Calculated properties

Calculations on gallium impurity at the CSL Σ7 (21-30)[0001] symmetric tilt boundary in close-packed hexagonal ruthenium (1 solute atom per 0.61 nm²) with DFT (PBEsol) (remark: only its sign in r2SCAN was checked against measurements; the host has moments that may be an artifact) yield a Rice-Wang change in the work of separation per solute atom (negative if embrittling) (solute at its most stable site on either fracture surface) of -1.25 eV.
Calculations on bond scission in SiCl4* yielding SiCl3* + Cl* on Si-terminated NiSi2(111) after adsorption of an additional 13.0 Si atoms nm⁻² (1.15 nm² surface supercell) with harmonic transition-state theory on rev-vdW-DF2 (remark: this method missed its lab check on clean surfaces' barriers; the saddle is mainly another motion than the bond's breaking) yield a log10 of the forward rate constant in s⁻¹ (200 °C) of 7.1, a log10 of the forward rate constant in s⁻¹ (300 °C) of 8.0, a log10 of the forward rate constant in s⁻¹ (400 °C) of 8.6 and a log10 of the reaction probability per collision from the gas (300 °C) of -4.0.
Calculations on the band of the antisymmetric C-H stretch of CH3 bonded to Si (6 modes per cell) at the reacting site after the step N-H* + SiMe3(NMe2) → N-SiMe3* + HNMe2 on aminated monoclinic HfO2(001) bearing 3.8 μ-NH2 and 3.8 μ-OH per nm² (1.1 nm² supercell) with r²SCAN+rVV10 (remark: such values missed their lab check in r2SCAN+rVV10; the product may have lower forms) yield a harmonic wavenumber (intensity-weighted mean) of 3087 cm-1, an anharmonic wavenumber (Morse estimate) of 2958 cm-1 and a harmonic wavenumber with D in place of H of 2282 cm-1.
Calculations on an O atom (of a hydroxyl; neighbours Zn at 2.03 Å (which has 5 O), Zn at 2.06 Å (4 O), In at 2.33 Å (6 O); H at 0.997 Å; 1.0 Å from the defect) at interstitial H (charge +1; as a hydroxyl; nearest metals Zn at 2.4 Å, In at 2.5 Å, Zn at 2.5 Å, In at 2.6 Å and Zn at 2.7 Å) in a-InGaZnO (In:Ga:Zn = 1:1:4) with r2SCAN meta-GGA (remark: such values missed their lab check; a learned potential made the glass; includes a lasting rearrangement of the glass) yield a quadrupole coupling C_Q of ¹⁷O of -4.82 MHz and a field-gradient asymmetry η of 0.64.
Calculations on an ordered monolayer of the phosphonic acid C8H19O3P (R-PO(OH)2 → RPO3H* + ½ H2, R = octyl) on adsorbate-free β-phase Mo2N(001) (grafting density 3.69 molecules/nm², 2 per simulation cell) with rev-vdW-DF2 (remark: not checked against measurements; r2SCAN+rVV10's magnetism here may be an artefact) yield a work function of the uncoated surface of 4.14 eV.
Calculations on Al on Hf's site next to W on Hf's site in HfZrO4 in Pc (polar orthorhombic phase, Hf and Zr in alternate (001) planes, charge 0, spin 1/2, about C1 symmetry, nucleus: O with 1 W at 2.04 Å, 2 Zr at 2.15 to 2.34 Å and 1 Hf at 2.31 Å, 2.04 Å from the atom with the most spin) with HSE06 hybrid DFT yield a principal ¹⁷O hyperfine value (smallest in size) of 4.90 MHz, a principal ¹⁷O hyperfine value (middle in size) of 6.12 MHz, a principal ¹⁷O hyperfine value (largest in size) of -10.1 MHz and a core-polarization part of the isotropic ¹⁷O hyperfine coupling of 2.36 MHz.
With harmonic transition-state theory on RPBE//rev-vdW-DF2, we obtain for the reaction Co(tmeda)Cl2* → Co(CH3N(CH3)CH2CHN(CH3)CH3)Cl2* + H* on Si-terminated CoSi2(111) (tmeda: tetramethylethylenediamine) (remark: the barrier may be far too high, as the path may not begin at the reactant's lowest pose; only an estimate, as no saddle converged) a log10 of the forward rate constant in s⁻¹ (200 °C) of 2.9, a log10 of the forward rate constant in s⁻¹ (300 °C) of 4.7, a log10 of the forward rate constant in s⁻¹ (400 °C) of 5.9 and a log10 of the reaction probability per collision from the gas (300 °C) of -12.6.
Calculations on the band of the skeletal bend at CH bonded to two C and Hf (the lower in wavenumber of 2 such; 4 modes per cell) at the reacting site after the step O-Hf(C5H5)2Cl* + H2O → O-Hf(C5H5)2(OH)* + HCl (earlier: HfCp2Cl2 binds at O-H and loses Cl as HCl) on α-cristobalite SiO2(101) surface with 4.9 single silanol groups per nm² (1.6 nm² supercell) with rev-vdW-DF2 (remark: not checked against measurements; the product may have lower forms) yield an infrared intensity (per cell, field normal to the surface) of 1.9 km/mol.
With HSE06 hybrid DFT, we obtain for Ge on Ga's site next to N on O's site in beta-Ga2O3 in C2/m (charge +1, spin 1/2, on the Ga site with 4 O at a mean 1.84 Å and the O site with 3 Ga at a mean 1.87 Å, about C1 symmetry, nucleus: Ga with 4 O at 1.83 to 1.86 Å, 3.42 Å from the atom with the most spin) (remark: the sign means little, as η is near 1) a quadrupole coupling eQVzz/h of ⁶⁹Ga of -16.4 MHz and a field-gradient asymmetry η of 0.98.
Calculations on the etch step *AlF2 + *O + HF(g) + H2O(g) → *AlF2-F + *O-H + H2O(g), where F is shared with Al (HF splitting its H-F bond over AlF2 and O, with H2O as the proton's relay) on amorphous Al2O3 with a surface F coverage of 7.2 nm⁻² (starting site geometry: one Al bound to F (1.65 Å), F (1.72 Å), O (1.79 Å) and O (1.82 Å), cell area: 1.11 nm²) with HSE06-D3(BJ)//r²SCAN+rVV10 (remark: not checked against measurements; a higher saddle may lie on the way; one patch of a glass that a learned potential made; one site of one small amorphous model; other bonds change too; the barrier may be largely the molecule's release from another site; the molecule first splits at other atoms; the saddle covers only a later part of the step; the saddle covers only part of the step; the surface is metastable, as it has a lower form) yield a reverse barrier (from an intermediate) of 0.49 eV.
Calculations on Pca2₁ HfO2 with 3.12% La on cation sites and 1.56% H on anion sites (unstressed, disorder represented by a single Hf31LaO63H quasirandom cell) with DFT-LDA (remark: not checked against measurements) yield a Hill bulk modulus of 231 GPa and a Hill shear modulus of 116 GPa.
Calculations on an N atom (in C8H25N4Ti; bonded to H, 2 C and Ti; donating an H bond to O) of reacted Ti(NMe2)4 (turned into C8H25N4Ti (with H from the slab, on O)) on hydroxylated anatase TiO2(001), with 4.7 terminal OH per nm² (coverage 0.78 per nm²) with r²SCAN+rVV10 (remark: the real surface's full reconstruction is left out; other products may be lower) yield a bond length N-H of 1.03 Å, a shortest bond length N-C of 1.47 Å, a longest bond length N-C of 1.48 Å, a bond length N-Ti of 2.21 Å, a hydrogen-bond length from H to its acceptor (donated to O) of 1.95 Å and a height above the adsorbate-free surface's top heavy atom of 2.1 Å.